Rb2KHTe (P4/mmm) | r2SCAN+rVV10 | electron eff. mass (ab plane) 0.45 mₑ | effective electron mass in the c direction 0.48 mₑ
trigonal Rb3ICl2 (P-3m1) | r2SCAN+rVV10 | electron eff. mass (ab plane) 0.43 mₑ | effective electron mass in the c direction 0.39 mₑ
triclinic Dy2Zn(SO4)2(TeO3)2 (P-1) | DFT-r2SCAN | m_e* (5° from [11−1]) 1.2 mₑ | m_e* (24° from [1−11]) 4.5 mₑ | m_e* (4° from [1−1−1]) 14 mₑ
tetragonal Zn3P2S8 (P-4n2) | DFT-r2SCAN | electron eff. mass (ab plane) 1.9 mₑ | effective electron mass in the c direction 0.69 mₑ
RbNaMnBr4 (P21/m) | r2SCAN+U+rVV10 | electron effective mass along a 0.40 mₑ | electron effective mass along [010] 0.40 mₑ | m_e* (⊥ ab) 0.43 mₑ
tetragonal Ba9Ge4O (I4/m) | DFT-r2SCAN | electron eff. mass (ab plane) 0.33 mₑ | effective electron mass in the c direction 0.36 mₑ
triclinic CsNaFe2Br8 (P-1) | r2SCAN+U+rVV10 | effective mass of electrons at an angle of 6° to the crystallographic a axis 37 mₑ
trigonal Rb3Mn2GeCl9 (P-3m1) | r2SCAN+U+rVV10 | electron eff. mass (ab plane) 0.51 mₑ | effective electron mass in the c direction 0.98 mₑ
Rb2UBr4Cl2 (C2/m) | r2SCAN+U | effective mass of electrons at an angle of 2° to the crystallographic a axis 9.2 mₑ | electron effective mass along [010] 12 mₑ
orthorhombic BNH2Br2 (Cmc2_1) | r2SCAN+rVV10 | effective electron mass in the c direction 0.62 mₑ | electron effective mass along a 1.1 mₑ | electron effective mass along [010] 1.2 mₑ
Cu2CdSiSe3S (Cm) | DFT-r2SCAN | electron effective mass at 12° from the normal to the bc plane 0.15 mₑ | electron effective mass along [010] 0.15 mₑ | electron effective mass in a direction tilted 12 degrees from the c axis 0.16 mₑ
γ-barium metaphosphate | DFT-r2SCAN | electron effective mass at 11° from the normal to the ab plane 0.49 mₑ | effective mass of electrons in the plane perpendicular to that direction 0.52 mₑ
Rb3NaTh3S8 (R-3m) | r2SCAN+rVV10 | electron eff. mass (ab plane) 1.3 mₑ | effective electron mass in the c direction 1.2 mₑ
hexagonal NaSm3SiS7 (P6_3) | DFT-r2SCAN | electron eff. mass (ab plane) 1.4 mₑ | effective electron mass in the c direction 0.59 mₑ
orthorhombic K2UW2O10 (Pnma) | DFT-r2SCAN | electron effective mass along [010] 4.2 mₑ | effective electron mass in the c direction 28 mₑ
monoclinic Li7Ni5O12 (C2) | r2SCAN+U | electron effective mass in a direction tilted 3 degrees from the c axis 9.4 mₑ | electron effective mass along [010] 13 mₑ | electron effective mass at 3° from the normal to the bc plane 18 mₑ
orthorhombic MnScAlS4 (Imma) | DFT-r2SCAN | electron effective mass along a 0.47 mₑ | electron effective mass along [010] 0.58 mₑ | effective electron mass in the c direction 0.64 mₑ
BiCdO2F (P21/m) | r2SCAN+rVV10 | effective mass of electrons at an angle of 8° to the crystallographic a axis 0.66 mₑ | electron effective mass along [010] 1.0 mₑ | electron effective mass at 8° from the normal to the ab plane 1.3 mₑ
SrMg(SO4)2 (R-3) | DFT-r2SCAN | electron eff. mass (ab plane) 0.48 mₑ | effective electron mass in the c direction 0.53 mₑ
monoclinic C5H7Cl3N2O (P2_1/c) | r2SCAN+rVV10 | m_e* (17° from [10−1]) 2.5 mₑ | electron effective mass at 22° from the normal to the bc plane 4.8 mₑ | electron effective mass along [010] 15 mₑ
tetragonal CsRbAg2Br4 (P4/mmm) | r2SCAN+rVV10 | electron eff. mass (ab plane) 0.26 mₑ | effective electron mass in the c direction 0.90 mₑ
triclinic C12H24Br2FeN24O6 (P-1) | r2SCAN+rVV10 | m_e* (2° from [111]) 6.9 mₑ | m_e* (10° from [11−1]) 19 mₑ
orthorhombic Cs2KAgO2 (Pnnm) | r2SCAN+rVV10 | electron effective mass along a 0.60 mₑ | effective electron mass in the c direction 0.70 mₑ | electron effective mass along [010] 0.80 mₑ
monoclinic PbLa2Cl8 (C2/m) | r2SCAN+rVV10 | m_e* (25° from [10−1]) 5.3 mₑ | electron effective mass along [010] 7.9 mₑ | m_e* (24° from [101]) 31 mₑ